Simulation summary

amorphous In-Zn-O with In:Zn = 2:1, O atom (bonded to 2 In and 2 Zn at 1.95 to 2.24 Å), defect-free, melt-quenched sample 5 by r2SCAN with semicore states (remark: such values missed their lab check; a learned potential made the glass) -> oxygen-17 quadrupolar coupling C_Q 2.60 MHz
amorphous In-Ga-Zn oxide (In:Ga:Zn = 2:1:3), O atom (bonded to 2 In and 1 Ga at 1.83 to 2.16 Å), defect-free, quenched sample 5 by LAK on r2SCAN geometries (remark: such values missed their lab check; a learned potential made the glass) -> oxygen-17 quadrupolar coupling C_Q 3.52 MHz
amorphous In-Ga-O with In:Ga = 2:1, O atom (bonded to 2 In and 1 Ga; to 3 In and 1 Ga without the defect; 2.83 Å from the defect) at an O vacancy holding one H (charge +1; as H on metal; the missing O was bonded to 1 In and 2 Ga; nearest metals In at 1.6 Å, Ga at 1.9 Å, Ga at 3.2 Å, In at 3.2 Å and Ga at 3.3 Å) by HSE06 on r2SCAN geometries (remark: such values missed their lab check; a learned potential made the glass; includes a lasting rearrangement of the glass) -> oxygen-17 quadrupolar coupling C_Q 5.16 MHz
amorphous Ga-Zn-O with Ga:Zn = 2:1, O atom (bonded to 2 Ga and 1 Zn; 3.08 Å from the defect) at an O vacancy holding two H (charge +2; as one H on metal and a hydroxyl; the missing O was bonded to 2 Ga and 1 Zn; nearest metals Zn at 1.7 Å, Ga at 1.8 Å, Ga at 3.1 Å, Ga at 3.3 Å and Ga at 3.3 Å) by DFT (r2SCAN) (remark: such values missed their lab check; a learned potential made the glass; includes a lasting rearrangement of the glass) -> oxygen-17 quadrupolar coupling C_Q 4.10 MHz, η (EFG) 0.67